Compound, Symmetry, System, Functional, Remark, Result
perovskite Ti3AlC, -, -, RPA@r2SCAN, -, enthalpy of formation -0.62 eV per atom
TiCr3Al2, P4/mmm, -, DFT (PBEsol), without LO-TO splitting, ω_max(Γ) 328 cm-1
NbWMoSi6, Fmm2, -, r2SCAN+SOC, -, density of states within about 0.2 eV of the Fermi energy 0.273 states/eV per atom
Y2IrSi2, P4/mbm, -, r2SCAN-L, -, atomic volume 18.9 Å³ per atom
magnesium orthostannate (Mg2SnO4), Pbam, -, PET-OMat-S (machine-learned potential), -, atomic volume 11.5 Å³ per atom
NbCo4Al, F-43m, uniaxial strain ∥ [001]: -1.5%, DFT-LDA, -, atomic volume 11.4 Å³ per atom
HfRhBi, F-43m, -, MS2, -, calculated minimum vertical band gap 0.554 eV
Cd2SiS4, I-42m, +1% uniaxial strain along [100], PET-OMat-S (machine-learned potential), -, atomic volume 25.6 Å³ per atom